Relaxed structures from a DFT study of interstitial Be at the As core of the 30° Shockley partial in BAs (F-43m)

They can include metastable forms and reference structures, such as a clean host or a free molecule. Learned potentials proposed many of the starting structures, and made any amorphous part.

The defect in the dipole's cell (As288B288Be), relaxed in r2SCAN:
577
Lattice="18.0959 -16.6167 0.8433 17.1672 16.6167 -0.6945 0 0 13.5337" pbc="T T T"
As 10.554 7.948 -0.267
B 12.529 8.634 -0.169
B 24.258 8.641 -0.21
B 14.58 3.106 -0.055
As 14.528 5.178 -0.113
As 20.4 5.179 -0.093
B 16.485 5.866 -0.091
B 22.338 5.877 -0.138
As 16.466 7.938 -0.105
As 22.318 7.939 -0.147
B 18.423 8.627 -0.1
As 12.546 10.718 -0.148
As 18.429 10.699 -0.077
B 14.524 11.397 -0.086
B 20.383 11.388 -0.097
As 18.512 2.414 -0.02
B 20.447 3.111 -0.047
As 14.571 13.473 -0.018
As 20.414 13.461 -0.044
B 16.546 14.167 0.006
As 10.874 -0.362 0.096
As 16.671 -0.351 0.087
B 12.799 0.346 0.11
B 18.599 0.343 0.065
B 10.942 -2.464 0.228
B 22.657 -2.407 0.222
As 9.036 -3.263 0.337
As 24.711 -5.854 0.378
B 9.037 -5.302 0.429
As 26.688 -3.018 0.421
As 7.079 -5.93 0.503
B 26.684 -5.131 0.47
B 5.198 -2.464 0.602
As 5.281 -0.369 0.744
B 28.708 -2.375 0.773
B 3.373 0.345 0.819
Be 8.722 -1.017 0.888
As 34.769 -0.355 0.969
B 32.854 0.352 1.017
As 3.546 2.432 1.003
B 5.545 3.114 1.073
As 28.853 -0.296 1.155
As 5.593 5.192 1.152
B 29.114 3.183 1.294
As 29.14 5.231 1.322
B 7.58 5.851 1.316
B 25.253 5.912 1.443
B 9.567 8.659 1.389
As 9.622 2.355 1.496
As 27.181 2.521 1.486
As 11.558 5.163 1.497
As 23.323 5.194 1.54
As 13.516 7.942 1.54
As 25.24 7.959 1.45
As 21.437 2.421 1.645
B 11.596 3.079 1.569
B 23.361 3.128 1.582
As 17.473 5.176 1.61
B 13.527 5.861 1.558
B 19.42 5.867 1.599
As 19.398 7.935 1.587
B 15.483 8.628 1.583
B 21.346 8.625 1.558
As 15.494 10.705 1.607
As 21.343 10.69 1.579
B 17.459 11.394 1.625
B 21.535 0.349 1.727
As 15.581 2.413 1.661
B 17.524 3.106 1.659
As 17.499 13.468 1.685
B 19.458 14.165 1.676
B 17.748 -13.473 1.843
As 13.767 -0.361 1.808
As 19.605 -0.349 1.76
As 25.399 -0.295 1.752
B 15.692 0.342 1.768
As 15.79 -14.173 1.853
As 17.797 -11.402 1.905
B 19.759 -10.711 1.922
As 19.779 -8.637 1.948
B 15.867 -7.945 1.943
As 15.853 -5.877 1.931
B 17.799 -5.184 1.92
As 11.91 -3.137 1.939
As 17.756 -3.114 1.871
B 13.84 -2.432 1.879
B 19.7 -2.42 1.868
B 9.805 0.311 1.878
B 13.914 -10.699 1.956
As 13.921 -8.637 1.974
B 21.744 -7.949 1.99
As 21.739 -5.871 1.972
B 11.947 -5.208 1.983
B 23.701 -5.173 2.034
As 23.669 -3.093 1.964
B 25.621 -2.358 2.021
As 25.695 -8.664 2.137
B 10.027 -7.988 2.074
As 10.023 -5.941 2.091
As 27.678 -5.856 2.207
B 6.122 -5.242 2.223
B 8.048 -2.503 2.168
B 27.167 0.569 2.172
As 6.122 -3.183 2.26
B 29.665 -5.194 2.375
As 29.706 -3.114 2.449
B 31.709 -2.441 2.525
As 2.383 -0.357 2.495
B 0.463 0.349 2.543
B 6.208 0.353 2.467
As 31.902 -0.356 2.694
As 8.016 -0.471 2.801
B 30.026 0.348 2.775
As 6.515 2.408 2.78
As 30.081 2.451 2.926
B 28.17 5.919 3.034
B 8.562 3.024 3.096
B 26.208 3.286 3.138
As 8.572 5.135 3.058
As 26.208 5.289 3.131
As 10.553 7.949 3.117
B 10.551 5.85 3.152
B 22.345 5.874 3.244
As 22.322 7.936 3.236
B 12.528 8.636 3.216
B 24.267 8.625 3.172
As 12.543 10.722 3.239
As 12.626 2.399 3.306
As 24.327 2.457 3.277
B 14.578 3.104 3.328
B 20.454 3.108 3.335
As 14.527 5.176 3.27
As 20.405 5.177 3.289
B 16.484 5.865 3.291
As 16.465 7.937 3.278
B 18.421 8.626 3.283
As 18.426 10.698 3.306
B 14.52 11.399 3.302
B 20.38 11.387 3.288
As 20.406 13.459 3.342
B 18.621 0.343 3.445
B 24.363 0.367 3.39
As 18.519 2.414 3.362
As 14.564 13.475 3.372
B 16.538 14.168 3.396
As 18.699 -14.176 3.523
B 20.674 -13.477 3.547
B 16.766 -2.423 3.549
As 16.69 -0.351 3.467
As 22.479 -0.337 3.458
B 12.781 0.331 3.484
B 14.847 -13.465 3.573
As 14.881 -11.397 3.627
As 20.731 -11.404 3.614
B 16.83 -10.707 3.608
As 16.843 -8.636 3.631
B 18.797 -7.946 3.635
As 18.786 -5.875 3.622
B 14.872 -5.19 3.622
B 20.74 -5.185 3.644
As 14.831 -3.122 3.575
As 20.697 -3.113 3.586
B 10.936 -2.465 3.644
B 22.643 -2.407 3.609
As 10.867 -0.39 3.572
B 22.708 -10.723 3.677
As 11.007 -8.655 3.743
As 22.732 -8.639 3.698
B 12.946 -7.951 3.676
As 12.934 -5.889 3.667
B 24.707 -7.953 3.794
As 24.713 -5.856 3.76
B 9.044 -5.272 3.8
As 9.039 -3.227 3.801
As 26.703 -3.033 3.797
As 7.093 -5.936 3.886
B 26.689 -5.138 3.851
B 5.185 -2.461 3.996
B 27.229 0.564 3.996
B 28.736 -2.393 4.135
As 5.236 -0.362 4.142
B 3.342 0.353 4.214
As 34.746 -0.355 4.379
As 28.986 -0.32 4.415
B 32.825 0.351 4.429
As 3.538 2.438 4.391
B 5.54 3.121 4.467
As 5.59 5.196 4.541
B 29.134 3.19 4.644
As 27.214 2.513 4.716
As 29.147 5.233 4.694
B 7.578 5.854 4.702
B 9.565 8.661 4.774
As 9.631 2.35 4.89
As 11.561 5.163 4.879
As 23.32 5.195 4.933
B 13.528 5.862 4.941
B 25.251 5.913 4.855
As 13.517 7.941 4.922
As 25.242 7.959 4.854
B 21.343 8.62 4.94
As 25.525 -0.281 5.011
As 15.585 2.413 5.042
As 21.433 2.421 5.037
B 11.601 3.081 4.95
B 17.526 3.106 5.04
B 23.356 3.129 4.973
As 17.474 5.175 4.991
B 19.42 5.865 4.98
As 19.397 7.932 4.969
B 15.483 8.627 4.965
As 15.495 10.702 4.99
As 21.339 10.681 4.96
B 17.458 11.391 5.008
B 15.703 0.341 5.143
B 21.517 0.349 5.136
As 17.497 13.464 5.068
B 19.452 14.164 5.059
As 15.783 -14.174 5.245
B 17.742 -13.473 5.234
As 13.785 -0.362 5.175
As 19.596 -0.349 5.163
As 17.794 -11.401 5.291
B 13.918 -10.696 5.335
B 19.757 -10.709 5.308
As 19.779 -8.635 5.332
B 15.868 -7.944 5.327
As 15.854 -5.878 5.316
B 17.799 -5.185 5.305
As 11.93 -3.15 5.324
As 17.755 -3.115 5.256
As 23.682 -3.082 5.342
B 13.852 -2.435 5.263
B 19.697 -2.421 5.255
B 9.846 0.3 5.265
As 13.924 -8.636 5.356
B 21.745 -7.946 5.375
As 21.742 -5.866 5.355
B 11.955 -5.217 5.368
B 23.708 -5.166 5.415
B 25.646 -2.346 5.384
As 25.694 -8.662 5.521
B 10.03 -7.994 5.454
As 10.029 -5.953 5.457
B 8.054 -2.58 5.537
As 27.675 -5.853 5.593
B 6.114 -5.256 5.6
As 6.116 -3.205 5.646
B 29.658 -5.188 5.765
As 29.693 -3.103 5.845
B 6.229 0.336 5.848
B 31.69 -2.434 5.917
As 8.049 -0.563 5.868
As 2.375 -0.358 5.883
B 0.471 0.352 5.928
As 31.803 -0.342 6.109
B 29.854 0.382 6.197
As 6.527 2.398 6.161
As 30.03 2.464 6.317
As 8.574 5.139 6.44
B 28.178 5.901 6.416
B 8.569 3.032 6.477
B 26.27 3.115 6.51
As 26.243 5.197 6.508
B 10.553 5.852 6.533
As 10.554 7.949 6.499
B 22.338 5.876 6.629
As 22.319 7.937 6.619
B 12.529 8.635 6.598
B 24.259 8.638 6.554
As 12.546 10.719 6.619
B 24.513 0.38 6.739
As 12.638 2.402 6.684
As 18.514 2.414 6.746
As 24.349 2.439 6.653
B 14.585 3.106 6.71
B 20.447 3.11 6.72
As 14.531 5.178 6.653
As 20.4 5.178 6.673
B 16.486 5.866 6.675
As 16.466 7.938 6.662
B 18.422 8.625 6.666
As 18.425 10.696 6.69
B 14.522 11.397 6.681
B 20.378 11.384 6.67
As 14.568 13.472 6.75
As 20.401 13.456 6.724
As 22.56 -0.338 6.819
B 12.817 0.333 6.849
B 18.603 0.342 6.833
B 16.54 14.167 6.775
As 18.702 -14.174 6.908
B 20.675 -13.472 6.934
B 16.766 -2.424 6.935
As 10.925 -0.385 6.922
As 16.679 -0.352 6.854
B 14.824 -13.471 6.961
As 14.871 -11.4 7.012
As 20.731 -11.401 7
B 16.825 -10.708 6.993
As 16.842 -8.637 7.015
B 18.797 -7.945 7.02
As 18.787 -5.873 7.006
B 14.872 -5.193 7.008
B 20.743 -5.182 7.027
As 14.833 -3.124 6.961
As 20.703 -3.108 6.968
B 10.947 -2.472 7.015
B 22.657 -2.408 6.989
B 22.707 -10.72 7.064
As 11.005 -8.665 7.127
As 22.732 -8.638 7.084
B 12.946 -7.959 7.062
As 12.934 -5.896 7.052
As 24.711 -5.853 7.145
B 24.706 -7.951 7.178
B 9.057 -5.308 7.166
B 26.683 -5.131 7.237
As 9.057 -3.286 7.155
As 26.688 -3.018 7.187
As 7.092 -5.936 7.263
B 5.176 -2.471 7.371
B 28.708 -2.375 7.541
As 5.228 -0.368 7.512
B 3.338 0.353 7.594
As 34.755 -0.355 7.744
B 32.846 0.353 7.788
As 3.542 2.436 7.774
B 5.55 3.111 7.85
As 28.853 -0.296 7.922
As 5.593 5.191 7.923
B 29.114 3.183 8.064
As 29.14 5.231 8.092
B 7.58 5.856 8.083
B 25.253 5.91 8.209
As 25.242 7.957 8.215
B 9.567 8.661 8.155
As 9.651 2.363 8.258
As 27.181 2.522 8.254
B 11.611 3.092 8.327
B 23.361 3.127 8.349
As 11.567 5.17 8.26
As 23.323 5.193 8.307
B 13.532 5.867 8.324
As 13.518 7.945 8.306
B 15.484 8.63 8.349
B 21.344 8.621 8.323
As 21.342 10.684 8.341
As 15.583 2.413 8.427
As 21.437 2.421 8.412
B 17.525 3.106 8.426
As 17.473 5.176 8.376
B 19.42 5.866 8.365
As 19.398 7.933 8.353
As 15.495 10.705 8.374
B 17.458 11.394 8.392
B 19.452 14.164 8.442
As 8.091 -0.569 8.498
As 19.604 -0.349 8.529
As 25.398 -0.295 8.519
B 15.696 0.342 8.534
B 21.535 0.349 8.496
As 17.496 13.468 8.453
As 15.787 -14.173 8.622
B 17.744 -13.471 8.614
As 17.757 -3.114 8.639
B 13.849 -2.434 8.646
B 19.7 -2.42 8.636
As 13.776 -0.361 8.565
B 9.908 0.31 8.56
As 17.795 -11.4 8.674
B 13.914 -10.7 8.725
B 19.757 -10.709 8.692
As 13.922 -8.638 8.743
As 19.778 -8.635 8.716
B 15.867 -7.945 8.712
As 15.854 -5.878 8.7
As 21.738 -5.87 8.74
B 17.8 -5.184 8.689
As 11.926 -3.149 8.703
As 23.668 -3.093 8.731
B 10.029 -7.993 8.838
B 21.743 -7.947 8.759
As 10.026 -5.951 8.841
B 11.953 -5.217 8.75
B 23.701 -5.173 8.802
B 8.071 -2.576 8.826
B 25.621 -2.358 8.788
As 25.695 -8.661 8.904
B 27.167 0.569 8.941
As 27.678 -5.855 8.974
B 6.118 -5.253 8.978
As 6.129 -3.2 9.011
B 29.665 -5.194 9.143
As 29.705 -3.113 9.217
B 6.345 0.312 9.181
B 31.708 -2.441 9.294
As 2.375 -0.358 9.268
B 0.458 0.35 9.315
As 31.899 -0.355 9.465
B 30.024 0.348 9.545
As 6.556 2.383 9.533
As 30.079 2.451 9.696
B 8.579 3.033 9.848
As 8.579 5.14 9.818
B 28.168 5.923 9.805
B 26.208 3.287 9.906
As 26.207 5.291 9.899
B 10.556 5.854 9.915
As 10.555 7.952 9.883
B 24.267 8.625 9.936
As 24.327 2.458 10.045
As 14.528 5.177 10.036
B 22.344 5.873 10.011
As 16.466 7.938 10.045
As 22.322 7.935 10.001
B 12.53 8.638 9.983
B 18.422 8.626 10.049
As 12.544 10.723 10.006
As 12.628 2.403 10.067
As 18.518 2.414 10.13
B 14.579 3.105 10.093
B 20.453 3.108 10.103
As 20.404 5.177 10.056
B 16.485 5.866 10.058
As 18.429 10.698 10.071
B 14.521 11.4 10.069
B 20.383 11.387 10.051
As 14.565 13.475 10.141
As 20.413 13.46 10.101
As 16.683 -0.351 10.237
As 22.479 -0.337 10.226
B 12.766 0.333 10.23
B 18.617 0.343 10.216
B 24.363 0.368 10.158
B 16.54 14.168 10.164
As 18.699 -14.176 10.291
B 14.846 -13.465 10.342
B 20.676 -13.476 10.316
As 14.832 -3.12 10.343
B 16.767 -2.422 10.319
As 10.849 -0.385 10.271
As 14.88 -11.397 10.396
As 20.731 -11.403 10.383
B 16.829 -10.706 10.377
B 22.709 -10.724 10.445
As 16.843 -8.636 10.399
B 12.946 -7.951 10.447
B 18.797 -7.945 10.404
As 12.933 -5.891 10.434
As 18.786 -5.874 10.39
B 14.871 -5.189 10.392
B 20.74 -5.184 10.412
As 20.697 -3.112 10.355
B 10.932 -2.46 10.384
B 22.643 -2.407 10.377
As 11.004 -8.648 10.514
As 22.733 -8.64 10.466
As 24.713 -5.856 10.528
B 9.04 -5.262 10.537
As 9.028 -3.213 10.502
B 24.707 -7.953 10.562
As 7.093 -5.937 10.643
B 26.689 -5.138 10.618
As 26.702 -3.033 10.565
B 5.197 -2.472 10.745
B 27.228 0.565 10.765
B 28.735 -2.393 10.903
As 5.32 -0.381 10.866
B 3.4 0.344 10.945
As 34.749 -0.355 11.149
As 3.556 2.429 11.148
As 28.984 -0.32 11.184
B 32.826 0.351 11.199
B 5.559 3.102 11.221
As 5.598 5.185 11.3
B 29.133 3.192 11.412
As 27.213 2.514 11.484
As 29.146 5.236 11.463
B 7.583 5.851 11.465
B 9.566 8.661 11.541
As 9.632 2.367 11.632
As 11.564 5.168 11.645
B 25.251 5.917 11.623
As 25.238 7.965 11.621
B 11.601 3.087 11.71
B 23.356 3.13 11.741
As 23.32 5.197 11.7
B 13.53 5.864 11.707
B 19.419 5.865 11.747
As 13.518 7.943 11.689
As 19.397 7.932 11.736
B 15.485 8.628 11.732
B 21.343 8.62 11.706
As 21.34 10.681 11.725
As 25.525 -0.28 11.779
As 15.579 2.414 11.809
As 21.433 2.422 11.805
B 17.524 3.105 11.808
As 17.472 5.175 11.759
As 15.498 10.703 11.757
B 17.463 11.393 11.774
As 17.506 13.466 11.834
B 19.467 14.164 11.822
As 13.755 -0.359 11.94
As 19.594 -0.348 11.931
B 9.845 0.32 11.908
B 15.685 0.343 11.914
B 21.517 0.349 11.904
As 15.783 -14.174 12.012
B 17.744 -13.474 12.001
As 17.754 -3.114 12.024
B 13.844 -2.431 12.028
B 19.697 -2.42 12.023
As 17.795 -11.402 12.058
B 13.918 -10.695 12.104
B 19.758 -10.71 12.076
As 13.923 -8.635 12.125
As 19.78 -8.635 12.099
B 15.867 -7.943 12.095
B 21.745 -7.946 12.141
As 15.853 -5.877 12.084
As 21.742 -5.866 12.122
B 11.949 -5.209 12.133
B 17.798 -5.184 12.073
As 11.921 -3.143 12.069
As 23.682 -3.082 12.109
B 10.021 -7.976 12.225
As 10.015 -5.923 12.219
B 23.708 -5.166 12.182
B 8.048 -2.592 12.201
B 25.646 -2.345 12.151
As 25.696 -8.663 12.288
As 27.675 -5.854 12.36
B 6.115 -5.258 12.361
As 6.118 -3.209 12.395
B 29.658 -5.188 12.532
As 8.077 -0.565 12.463
As 29.693 -3.103 12.612
As 2.416 -0.359 12.633
B 6.262 0.326 12.597
B 31.69 -2.434 12.685
B 0.497 0.349 12.684
As 31.804 -0.342 12.877
As 6.535 2.388 12.923
B 29.855 0.382 12.965
As 30.031 2.464 13.084
B 8.565 3.022 13.234
As 8.575 5.134 13.205
B 28.175 5.907 13.183
B 26.269 3.116 13.277
As 26.242 5.199 13.275
B 10.553 5.849 13.3
As 24.349 2.44 13.42
B 24.513 0.38 13.505
As 12.626 2.41 13.456
As 22.561 -0.337 13.586
As 18.711 -14.177 13.67
B 14.824 -13.471 13.728
B 20.684 -13.48 13.693
As 14.825 -3.121 13.727
As 20.704 -3.108 13.735
B 16.76 -2.423 13.702
As 14.872 -11.4 13.779
As 20.735 -11.406 13.763
B 16.826 -10.709 13.759
B 22.712 -10.725 13.824
As 16.842 -8.637 13.782
As 22.734 -8.641 13.847
B 12.943 -7.954 13.828
B 18.797 -7.946 13.786
As 12.928 -5.89 13.818
As 18.788 -5.873 13.772
B 14.867 -5.19 13.774
B 20.744 -5.182 13.794
As 11.001 -8.655 13.894
B 24.707 -7.953 13.945
